Ba$_2$UCuO$_6$ (space group I4/m), (100) slab, 11.4 Å thick film by HISS => highest spin magnetic moment among all atomic sites 0.777 Bohr magnetons
KFeSe$_2$ (space group C2/c) by r²SCAN => highest spin magnetic moment among all atomic sites 3.376 Bohr magnetons [expt.: ordered moment = 3 μB (for Fe, moment perpendicular to chain)]